Computed values

When a surface Ir atom (bonded to 9 Ir, and to Cl of the adsorbate; 1.2 Å below the adsorbate-free surface's top heavy atom; one of 2 alike) beside intact adsorbed NbCl5 on Ir(111), with a quarter layer of O in fcc hollows (2×2) (coverage 0.98 per nm²) is calculated with PBEsol ΔSCF on r²SCAN+rVV10 geometries (remark: its lab check passed, but had no case like this; partly dissociated, with a bond stretched by over 18%; at best metastable, as a reacted form is lower; a bond of the surface opens), the core-level Ir 4f7/2 binding energy (from the Fermi level, calibrated to one measured line) is 60.52 eV and the core-level Ir 4f7/2 binding-energy shift (relative to the substrate's own line) is -0.29 eV.